DFT results

Within CCSD(T)//PBE0-D3(BJ), the gas-phase reaction PCl3 + H2O → PCl2(OH) + HCl (remark: not checked against measurements) is found to have an enthalpy of reaction at 298 K of -24.7 kJ mol⁻¹.
Within r²SCAN, wurtzite AlN with Ca on 16.7% of the cation sites and Hf on 16.7% of the cation sites ((0001) film at -1% biaxial strain, one quasi-random Al32Ca8Hf8N48 cell) (remark: the same calculation in r2SCAN+rVV10 missed its lab check) is found to have a square of the thickness-mode electromechanical coupling factor kt of 7.0 %.
Within scalar-relativistic ωB97M-V, the isolated neutral Cd–Hf diatomic system (lowest electronic state found, head-on collision, by centre-of-mass energy) (remark: not checked against measurements) is found to have a distance of closest approach at 300 eV of 0.963 Å, a distance of closest approach at 1000 eV of 0.727 Å and a distance of closest approach at 3000 eV of 0.535 Å.
Within r2SCAN+rVV10, the reaction As-Se + H2O → As-OH + H-Se of one molecule with one As-Se bond in amorphous As2Se3 (at one 2.4 Å bond picked as typical, with the attacked As bonded to 3 Se, and the leaving Se to 1 Se and 1 As at an angle of 97° to the bond) (remark: this method missed its lab check on reaction energies; a learned potential made the glass) is found to have a product-state energy with the free molecule plus empty glass as the zero of energy (negative = more stable) of 0.65 eV.
the gas-phase dissociative ionization e⁻ + SiH3(NEt2) → SiH2(NEt2)⁺ + H + 2 e⁻ was studied in B2GP-PLYP-D3(BJ)//ωB97X-D3(BJ) (remark: not checked against measurements), where its thermodynamic energy threshold E_thr at 0 K equals 9.72 eV.
Within transition-state theory with Eckart tunneling on ωB97M-V//ωB97X-D3(BJ), the metathesis reaction SiHCl₃ + Si₂H₆ → SiH₂Cl₂ + SiH₃SiH₂Cl in the gas phase (remark: not checked against measurements) is found to have a log10 of the fraction of collisions leading to reaction at 100 °C (high-pressure limit) of -29.9, a log10 of the fraction of collisions leading to reaction at 200 °C (high-pressure limit) of -24.5, a log10 of the fraction of collisions leading to reaction at 300 °C (high-pressure limit) of -21.1 and a log10 of the fraction of collisions leading to reaction at 400 °C (high-pressure limit) of -18.6.
amorphous TiO₂ was studied in PBEsol on r2SCAN+rVV10 cells (remark: a learned potential made the glass), where its calculated HOMO-LUMO gap, band tails counted equals 2.63 eV.
Within r2SCAN+rVV10, a slab model of the monoclinic HfO₂ (011) surface (P21/c, free-standing, 8 cation layers) (with 1 × (3 O replaced by 2 N) on each face per 37 Å² cell) (remark: not checked against measurements) is found to have a mean bond length of N bound to 4 cations (inside the film) of 2.10 Å and a mean Bader charge of N bound to 4 cations (inside the film) of -1.64 e.